Simulation summary

With ωB97M-V//ωB97X-D3(BJ), we obtain for gaseous Co(CO)2(NO)(PH3) (name: dicarbonyl(nitrosyl)(phosphine)cobalt) (remark: spin-contaminated) a contribution of cobalt 3d atomic orbitals to the molecular orbital holding the excess electron in the relaxed anion of 62 %, a contribution of nitrogen 2p atomic orbitals to the molecular orbital holding the excess electron in the relaxed anion of 14 %, a contribution of oxygen 2p atomic orbitals to the molecular orbital holding the excess electron in the relaxed anion of 6 % and a root-mean-square radius of the excess electron's orbital at the optimized anion geometry of 1.6 Å.

With B2GP-PLYP-D3(BJ)//ωB97X-D3(BJ), we obtain for dissociative electron attachment to gas-phase Cu(OAc)2 forming OAc⁻ and Cu(OAc) (remark: not checked against measurements) a thermodynamic energy threshold E_thr at 0 K of -0.14 eV.

With PBEsol, we obtain for m-phase Hf0.5Zr0.5O2 (P21/c) with a tin content of 37.5% of all cations (zero pressure, one Sn12Hf10Zr10O64 SQS) (remark: not checked against measurements; the monoclinic phase is strongly distorted) a mean high-frequency relative permittivity of 5.00.

With PBEsol + Boltzmann transport with a constant mean free path, we obtain for Nb4V2Si5 in Ibam (r2SCAN structure, axes c < a < b) (remark: not checked against measurements) a transverse orbital magnetoresistance ratio averaged over three axes for field times mean free path of 100 T nm of 5.3 %, a transverse orbital magnetoresistance ratio averaged over three axes for field times mean free path of 1000 T nm of 100 %, an orbital Δρ/ρ (B ∥ I, three-axis average, Bℓ = 100 T nm) of 2.5 % and an orbital Δρ/ρ (B ∥ I, three-axis average, Bℓ = 1000 T nm) of 29 %.

With BEEF-vdW on rescaled rev-vdW-DF2 geometries, we obtain for W_Ta in Ta(110) (site depth 4.6 Å) (remark: the same calculation in rev-vdW-DF2 missed its lab check on pure metals) a formation energy of substitutional W on the Ta site (referenced to the elemental solids) of -0.20 eV.

Calculations on the cleavage of the Si–O bond by HCl in water for the Si(OSiH3)2(OH)-OSiH3 cluster model of SiO2 (extra explicit H2O: 3, etchant: 1 mol/L, preassociated, pathway: direct, no adduct) with PBE0-D3(BJ)/SMD//B3LYP-D4 (remark: this method missed its lab check; the change with temperature is unreliable) yield a log10 of the Eyring rate constant per bond (s⁻¹) at 80 °C and 1 M preassociated etchant of -2.6.

With r²SCAN, we obtain for an O atom (neighbours Zn at 1.95 Å (which has 4 O), Zn at 1.97 Å (5 O), Zn at 1.98 Å (4 O); H at 2.20 Å; 2.2 Å from the defect) with the most spin in its sphere at interstitial H (charge 0; as H on metal; nearest metals Zn at 1.6 Å, Zn at 1.7 Å, Ga at 2.6 Å, Zn at 2.7 Å and Zn at 2.9 Å) in non-crystalline Ga-Zn oxide of metal composition Ga:Zn = 1:2 (remark: a learned potential made the glass; the structure isn't a minimum in HSE06; this form is never the stable one in HSE06) a N_s↑ − N_s↓ in the atom's PAW sphere of 0.006 electrons and a n_p↑ − n_p↓ within the atomic PAW sphere of 0.181 electrons.

Calculations on SnO2 (P42/mnm) with a substitutional titanium concentration of 1.7×10²¹ cm⁻³ (6.25% of the tin positions) (periodically doped with neutral impurities, r2SCAN cell parameters from before doping, excluding SOC) with LAK on r2SCAN geometries (remark: not checked against measurements) yield a M_rms·V_cell for dopant scattering of electrons (q = 0.82 Å⁻¹, states 1.90 eV from E_c) of 69 eV Å³.

Calculations on an O atom (bonded to 2 In and 2 Ga; 3.35 Å from the defect) at interstitial H (charge -1; as a hydroxyl; nearest metals Ga at 2.6 Å, In at 2.6 Å, In at 2.6 Å, In at 2.7 Å and In at 3.2 Å) in non-crystalline In-Ga oxide of metal composition In:Ga = 1:1 with LAK on r2SCAN geometries (remark: such values missed their lab check; a learned potential made the glass; it may ionize in a larger cell; metals trap two of the electrons, and in HSE06 such forms are almost never as stable as charge +1) yield a ¹⁷O C_Q of -2.40 MHz.

With PBEsol, we obtain for the band of the Al-N stretch of NH2 bonded to Al (mixed with the rock of NH2 bonded to Al; motion of the slab's own bonds; the higher in wavenumber of 2 such; one mode per cell) at the reacting site before the step N-H* + MoO2Cl2 → N-MoO2Cl* + HCl on AlN(10-10) with 1 ML NH2 atop surface Al and 1 ML H atop surface N (one per site) (cell area 0.9 nm²) (remark: not checked against measurements) a surface-normal component of the infrared intensity per cell of 1.4 km/mol.

Calculations on an extra Y atom in hydrogenated amorphous silicon nitride (SiN:H) with 20% H (charge +3, Fermi level at mid-gap, mean over cells' lowest sites) with r²SCAN (remark: not checked against measurements; the glass is a bond-switching model) yield a solution energy relative to bulk Y of 0.06 eV and a solution energy relative to a free Y atom of -4.05 eV.

Calculations on a metal with a share of the trapped electrons at an O vacancy holding one H (charge -1; with two electrons trapped on metals) in amorphous In-Ga-Zn oxide (In:Ga:Zn = 4:2:3) with HSE06 ΔSCF on r2SCAN geometries (remark: not checked against measurements; a learned potential made the glass; most sites may ionize in a larger cell; some sites include a lasting rearrangement of the glass; most sites are probably less stable than at charge +1) yield a 1σ spread of the In 3d core-level binding-energy shift over 18 sites where that atom is In of 0.32 eV.

Calculations on the transformation of Sn(OH)3(OSn(OH)3) into SnBr(OH)3 and Sn(OH)4 by reaction with HBr under aqueous conditions (solutes in molecular (undissociated) form, 1 M in pure water, implicit solvation only) with ωB97M-V/C-PCM//B3LYP-D4 (remark: checked against only a few measurements) yield a free-energy change ΔG from reactants to products at 25 °C of -72.2 kJ/mol.

Calculations on Zn-doped, O-deficient anatase TiO2 (1 Zn_Ti + 1 V_O in 16 f.u.) (lowest-energy ordering sampled, stress-free Pm structure) with PBEsol (remark: not checked against measurements) yield a lowest zone-centre optical mode frequency (47-atom cell, LO–TO splitting neglected) of 53 1/cm and a frequency of the hardest optical Γ mode in the 47-atom cell with no LO-TO correction of 934 1/cm.

With r2SCAN+rVV10, we obtain for La-doped polar orthorhombic ZrO2 (Pca2₁) with La on 12.5% of cation sites and charge-compensating vacancies on 3.12% of O sites (zero pressure, one Zr28La4O62 SQS) (remark: not checked against measurements; the polar phase is strongly distorted) an a-axis length of 5.275 Å, a cell length b of 5.140 Å and a lattice constant c of 5.195 Å.

With r²SCAN, we obtain for an O atom (bonded to 2 Ga and 1 Zn; 2.68 Å from the defect) at interstitial H (charge +1; as a hydroxyl; nearest metals Ga at 2.4 Å, In at 2.5 Å, Zn at 2.6 Å, In at 2.6 Å and Zn at 3.0 Å) in a-In–Ga–Zn–O with cation ratio In:Ga:Zn = 2:1:1 (remark: such values missed their lab check; a learned potential made the glass; the sign means little, as η is near 1) a ¹⁷O C_Q of -4.70 MHz and an asymmetry η_Q of the quadrupole coupling tensor of 0.90.